When a Ni substitutional on Zr (Ni_Zr) in zirconia in Pca2_1, no. 29 is calculated with r²SCAN with HSE06 band edges (remark: this method missed its lab check on levels), the ZPL (e⁻ capture at q = -1) is 3.64 eV, the lattice relaxation energy for electron capture by the -1 charge state is 1.04 eV, the avg. phonon energy (e⁻ capture at q = -1) is 66 meV, the lower limit on the Huang–Rhys factor for electron capture by a center of charge -1 is 15.9, the classical barrier height Eb for radiationless electron capture at defect charge -1 is 1.62 eV and the photoluminescence linewidth at 300 K for recombination of a conduction-band electron with the defect in charge state -1 is 0.67 eV. We ran r²SCAN with HSE06 band edges on a Bi substitutional on Mg (Bi_Mg) in rocksalt magnesium oxide (remark: an unsure finite-size correction) and found that its ZPL (e⁻ capture at q = +2) is 4.85 eV, its lattice relaxation energy for electron capture by the +2 charge state is 1.08 eV, its avg. phonon energy (e⁻ capture at q = +2) is 88 meV, its lower limit on the Huang–Rhys factor for electron capture by a center of charge +2 is 12.2, its classical barrier height Eb for radiationless electron capture at defect charge +2 is 3.30 eV and its photoluminescence linewidth at 300 K for recombination of a conduction-band electron with the defect in charge state +2 is 0.75 eV. When an Al substitutional on Ta (Al_Ta) in B-tantalum pentoxide in C2/c, no. 15 is calculated with DD-RSH-CAM, the ZPL (e⁻ capture at q = -1) is 3.44 eV, the lattice relaxation energy for electron capture by the -1 charge state is 2.01 eV, the avg. phonon energy (e⁻ capture at q = -1) is 53 meV, the lower limit on the Huang–Rhys factor for electron capture by a center of charge -1 is 37.7, the classical barrier height Eb for radiationless electron capture at defect charge -1 is 0.26 eV and the free-to-bound emission peak (radiative electron capture, initial q = -1) is 1.44 eV. We ran DD-RSH-CAM on the Cr interstitial (Cr_i) in molybdenite (molybdenum disulfide) in P6_3/mmc, no. 194 (remark: a lower state may be missing; this method missed its lab check on levels) and found that its ZPL (e⁻ capture at q = +2) is 0.97 eV, its lattice relaxation energy for electron capture by the +2 charge state is 0.05 eV, its free-to-bound emission peak (radiative electron capture, initial q = +2) is 0.92 eV and its photoluminescence linewidth at 300 K for recombination of a conduction-band electron with the defect in charge state +2 is 0.12 eV. When Na on Hf's site in HfZrO4 in P-1 (an ordered alloy) is calculated with r²SCAN with HSE06 band edges + a polaron self-interaction correction (remark: a charge may not be stable), the ZPL (e⁻ capture at q = -2) is 3.85 eV, the lattice relaxation energy for electron capture by the -2 charge state is 1.41 eV, the avg. phonon energy (e⁻ capture at q = -2) is 59 meV, the lower limit on the Huang–Rhys factor for electron capture by a center of charge -2 is 24.1, the classical barrier height Eb for radiationless electron capture at defect charge -2 is 1.05 eV and the photoluminescence linewidth at 300 K for recombination of a conduction-band electron with the defect in charge state -2 is 0.75 eV. We ran r²SCAN with HSE06 band edges on Nb on Ga's site in wurtzite GaN in P63mc and found that its ZPL position for hole capture by a center of charge +1 is 2.47 eV, its Franck-Condon shift dFC for capture of a hole by a center of charge +1 is 0.63 eV, its ⟨ħω⟩ (h⁺ capture, initial q = +1) is 83 meV, its lower bound on the HR factor for hole capture at charge +1 is 7.7, its classical activation energy for non-radiative capture of a hole by the defect with charge +1 is 1.32 eV and its emission FWHM at 300 K for hole capture in charge state +1 is 0.56 eV. When a W substitutional on Cd (W_Cd) in wurtzite cadmium sulfide is calculated with r²SCAN+rVV10 with HSE06 band edges, the ZPL position for hole capture by a center of charge +1 is 1.79 eV, the Franck-Condon shift dFC for capture of a hole by a center of charge +1 is 0.33 eV, the ⟨ħω⟩ (h⁺ capture, initial q = +1) is 35 meV, the lower bound on the HR factor for hole capture at charge +1 is 9.5, the classical activation energy for non-radiative capture of a hole by the defect with charge +1 is 1.63 eV and the emission FWHM at 300 K for hole capture in charge state +1 is 0.33 eV. When the Ru interstitial (Ru_i) in h-boron nitride in P6_3/mmc, no. 194 is calculated with DD-RSH-CAM (remark: a lower state may be missing; this method missed its lab check on levels), the ZPL position for hole capture by a center of charge 0 is 3.44 eV, the Franck-Condon shift dFC for capture of a hole by a center of charge 0 is 0.81 eV, the ⟨ħω⟩ (h⁺ capture, initial q = 0) is 95 meV, the lower bound on the HR factor for hole capture at charge 0 is 8.6, the classical activation energy for non-radiative capture of a hole by the defect with charge 0 is 2.12 eV and the luminescence band maximum for radiative capture of a hole by the defect with charge 0 is 2.62 eV. We ran HSE06 on interstitial Ti in zinc-blende BP in F-43m (remark: a lower state may be missing; this method missed its lab check on levels) and found that its ZPL (e⁻ capture at q = +2) is 1.60 eV, its lattice relaxation energy for electron capture by the +2 charge state is 0.09 eV, its avg. phonon energy (e⁻ capture at q = +2) is 64 meV, its lower limit on the Huang–Rhys factor for electron capture by a center of charge +2 is 1.3, its classical barrier height Eb for radiationless electron capture at defect charge +2 is 6.63 eV and its free-to-bound emission peak (radiative electron capture, initial q = +2) is 1.51 eV. We ran r²SCAN with HSE06 band edges on a Pb substitutional on Si (Pb_Si) in sinoite (disilicon dinitride oxide) and found that its ZPL position for hole capture by a center of charge -2 is 3.69 eV, its Franck-Condon shift dFC for capture of a hole by a center of charge -2 is 1.66 eV, its ⟨ħω⟩ (h⁺ capture, initial q = -2) is 39 meV, its classical activation energy for non-radiative capture of a hole by the defect with charge -2 is 0.62 eV and its emission FWHM at 300 K for hole capture in charge state -2 is 0.75 eV. When a Zr substitutional on W (Zr_W) in 2H-tungsten diselenide is calculated with r²SCAN+rVV10 with HSE06 band edges, the ZPL position for hole capture by a center of charge -2 is 0.76 eV, the Franck-Condon shift dFC for capture of a hole by a center of charge -2 is 0.01 eV and the emission FWHM at 300 K for hole capture in charge state -2 is 0.06 eV. When an Al substitutional on Mo (Al_Mo) in 2H-molybdenum diselenide is calculated with r²SCAN+rVV10 with HSE06 band edges (remark: the carriers may be the host's own; this method missed its lab check on levels), the ZPL (e⁻ capture at q = 0) is 0.89 eV, the lattice relaxation energy for electron capture by the 0 charge state is 0.06 eV and the photoluminescence linewidth at 300 K for recombination of a conduction-band electron with the defect in charge state 0 is 0.13 eV.